First-principles data

## amorphous InGaZnO4, In atom (bonded to 6 O; 3.39 Å from the defect) at interstitial H (charge -1; as H on metal; nearest metals Ga at 1.7 Å, Zn at 1.8 Å, Ga at 2.9 Å, Zn at 2.9 Å and Ga at 3.2 Å)
r²SCAN results
remark: not checked against measurements; a learned potential made the glass; usually not the lowest form at this charge; without the cell's charged background, about 0.2 eV higher per unit of positive charge; with the core hole its sign may differ
initial-state contribution to the In 1s binding energy shift from the average over In atoms in the defect-free film: -0.01 eV
defect-induced initial-state shift in the In 1s binding energy of the same atom: -0.04 eV